Simulation summary

[HSE06 ΔSCF] Si(111) with an overlayer of SiO2, Si atom (bonded to 1 O at 1.62 Å, 1 H at 1.65 Å and 2 Si at 2.31 to 2.32 Å; bonded to the added H; 0.6 Å into the Si from the interface) at interstitial H (charge +1; 0.7 Å into the Si from the interface) in a stack (remark: atoms' shifts narrowly missed their lab check; one small model of the interface; the frozen core made Si's shifts 12% too large in test molecules): Si 2p BE shift vs. the same atom without the defect = 1.17 eV
[PBEsol ΔSCF on HSE06 geometries] 4H-SiC/SiO2 heterostructure formed on the polar faces, Si atom (bonded to 1 O at 1.64 Å and 3 C at 1.88 to 1.90 Å; 4.1 Å from the defect's centre; 0.7 Å into the 4H-SiC from the interface at the Si face (0001) of 4H-SiC) at interstitial H (charge +1; 4.5 Å into the 4H-SiC from the interface at the Si face (0001) of 4H-SiC) in a stack (remark: atoms' shifts narrowly missed their lab check; one small model of the interface; the frozen core made Si's shifts 12% too large in test molecules): Si 2p XPS peak shift toward higher binding energy relative to the mean line inside defect-free 4H-SiC = 0.81 eV, initial-state component of the Si 2p binding-energy shift, referenced to the average peak position inside pristine 4H-SiC = 0.51 eV, final-state term of ΔBE(Si 2p) vs. avg. BE inside defect-free 4H-SiC = 0.30 eV